| Crystal | Space group | Case | Functional | Remark | Formation energy [eV atom⁻¹] |
|---|---|---|---|---|---|
| PbCaSn₂O₆ (lead calcium tin oxide) | I-42m | - | DFT (PBE) | - | -1.78 |
| BrClIn₂ | R-3m | - | PET-OMat-S (machine-learned potential) | - | -0.87 |
| L12 Fe₃Pd | Pm-3m | - | SevenNet-0 (machine-learned potential) | - | -0.03 |
| TiTaC₂ (titanium tantalum carbide) | R-3m | - | DFT (PBE) | doubtful: it includes the strain energy of another functional's geometry | -0.82 |
| HfTiVN₃ (hafnium titanium vanadium nitride) | P-3m1 | ordered P-3m1 structure with 33% unlike-atom pairs | DFT (PBEsol) | - | -1.67 |
| Ga₃InN₄ (gallium indium nitride) | C2/m | - | DFT (PBEsol) | doubtful: it includes the strain energy of another functional's geometry | -0.04 |
| MgCrO2 | R-3m | - | DFT (r2SCAN) | not the ground state; doubtful: it includes the strain energy of another functional's geometry | -2.11 |
| AlIn₃P₃Sb | R3m | - | PBE+D3 | - | -0.25 |